Simulation summary

When ZrIrZnIn (F-43m) is calculated with SCAN, the volume is 17.0 Å³ per atom.
We ran DFT-HSE06 on Mg₂Zn₂S₃Te (Cmmm) (at the lattice parameters of Mg₂Cd₂S₃Te) and found that its theoretical band gap is 0.00 eV.
When Cu₂MnI₄ (I-42m) (at the lattice parameters of Cu₂CoI₄) is calculated with DFT-r2SCAN, the highest zone-centre vibration of the computed cell is 198.2 cm⁻¹ and the largest spin moment on one atom is 4.495 μB.
We ran DFT-r2SCAN on CaAgInSi₂ (I-4m2) and found that its lowest optical phonon at the zone centre (negative if imaginary) is -46.06 cm⁻¹.
We ran DFT-r2SCAN on CsNaAg₂Te₂ (P-3m1) and found that its volume is 31.3 Å³ per atom.
We ran MS1 on Si (Ia-3) (-0.5% biaxial strain in the (111) plane) and found that its energy relative to the unstrained cell is 0.660 meV/atom and its mean in-plane stress, positive in tension is -1.125 GPa.
When KNbO3 (P4mm) (-1.5% uniaxial strain along [001]) is calculated with DFT (LDA) (remark: doubtful), the energy relative to the unstrained cell is 2.272 meV/atom and the uniaxial stress, positive in tension is -2.824 GPa.
We ran DFT-HSE06 on PdNiBi (P-62m) and found that its elastic constant C44 is 26.07 GPa, its Poisson's ratio (Hill average) is 0.392, its longitudinal speed of sound in a polycrystal is 3.521 km/s, its transverse speed of sound in a polycrystal is 1.486 km/s and its elastic Debye temperature is 193.9 K.
We ran RPA@r2SCAN on TeS₂ (P-3m1) and found that its energy relative to the C2 structure is 83.86 meV/atom.
When AuAlSeS (P2) is calculated with DFT-HSE06, the highest zone-centre vibration of the computed cell is 427.2 cm⁻¹ and the energy of mixing from AuAlS2 and AuAlSe2 in the P2/c structure is 9.011 meV/atom.
We ran HISS on ZrVSe2Te2 (P3m1) and found that its theoretical band gap is 0.00 eV.
We ran v2-sregTM on Y₂AlInCl₈ (P-1) (remark: doubtful) and found that its mean electron mass is 0.98 electron masses.
When Pb₃Si₂C₃ (Fmm2) is calculated with vdW-DF2, the energy of formation is 0.68 eV per atom.
We ran SCAN on MgRh2PdB (P4/mmm) and found that its density of states within about 0.2 eV of the Fermi level is 0.804 states/eV per atom.
We ran DFT-r2SCAN on MoRu₃ (P6₃/mmc) and found that its resistivity from phonons at 300 K (in the basal plane) is 29.83 μΩ cm, its resistivity from phonons at 300 K (along c) is 15.24 μΩ cm, its electron-phonon coupling constant λ is 0.782 and its electrons' mean free path at 300 K is 3.705 nm.
When Y₂FeZnC (P4/mmm) is calculated with DFT-PBEsol, the density of states within about 0.2 eV of the Fermi level is 0.409 states/eV per atom, the shear modulus (Hill average) is 67.15 GPa, the Young's modulus (Hill average) is 168.7 GPa, the elastic constant C11 is 241.0 GPa, the elastic constant C12 is 27.89 GPa and the elastic constant C13 is 40.17 GPa.
We ran PET-MAD-S 1.6 (machine-learned potential) on In₃Al₂PAs₄ (R3m) and found that its bulk modulus is 63 GPa.
When ZnHg₂TeSSe (P2₁) is calculated with DFT-r2SCAN, the volume is 27.6 Å³ per atom.
We ran DFT-PBEsol on β-Si₃N₄ (+2% [0001] uniaxial strain) and found that its energy relative to the unstrained cell is 6.138 meV/atom and its uniaxial stress, positive in tension is 9.278 GPa.
We ran DFT-r2SCAN on RbK₂NaBr₄ (P2/m) (under biaxial strain of -1.5% in the (001) plane) and found that its lattice constant a is 7.885 Å, its lattice constant b is 4.559 Å, its lattice constant c is 8.152 Å, its density is 3.030 g/cm³, its mean distance to the nearest neighbour is 3.199 Å and its shortest distance from Br to its first shell of neighbours is 3.128 Å.
We ran DFT-r2SCAN on Ta₂MoSi (Ama2) (remark: doubtful) and found that its resistivity at 300 K is 89.3 μΩ cm.
We ran rMS-RPBEl on NbWIr6 (P-6m2) and found that its energy of formation is -0.52 eV per atom.
When CdO (R3m) (-2% [0001] uniaxial strain) is calculated with DFT-HSE06, the theoretical smallest direct gap is 1.076 eV, the energy relative to the unstrained cell is 1.378 meV/atom and the uniaxial stress, positive in tension is -1.292 GPa. In experiments on CdO (Fm-3m), the smallest direct gap is 2.22 eV (polycrystal, optical, degenerate n-type, annealed at 800 C, Burstein-shifted, photocurrent spectroscopy).
We ran DFT-r2SCAN on Y₃O₄Br (P4/mmm) and found that its energy of formation is -3.53 eV per atom.
When L10 PdZn (P4/mmm) is calculated with rSCAN, the density of states within about 0.4 eV of the Fermi level is 0.306 states/eV per atom.
When Ta₆AlSn (Pm-3) is calculated with DFT (LDA) (remark: doubtful: it includes the strain energy of another functional's geometry), the energy of formation is -0.06 eV per atom.
When Ba4MgTe5 (I4/mmm) is calculated with DD-RSH-CAM, the theoretical band gap is 2.23 eV.
When CaMg (Pm-3m) (at the lattice parameters of CaZn) is calculated with BLYP (remark: without LO-TO splitting), the top optical phonon is 253 cm⁻¹.
When Ga₄GeBi₂Se (I-42m) is calculated with DFT-HSE06, the theoretical band gap is 0.00 eV.
We ran DFT-PBEsol on Ti₃NbPd₈ (Immm) and found that its density of states within about 0.4 eV of the Fermi level is 0.580 states/eV per atom and its highest zone-centre vibration of the computed cell is 244.7 cm⁻¹.
We ran DFT-PBEsol on ordered Ba₀.₅Ca₀.₅N₆ (Pm) (remark: doubtful: the cell and its end members may not have kept one structure) and found that its energy of mixing from BaN6 and CaN6 in the P21/m structure is 18.52 meV/atom.
We ran RPA@r2SCAN on Ti3SnO8 (C222) and found that its energy of mixing from TiO2 and SnO2 in the I41/amd structure is 18.69 meV/atom.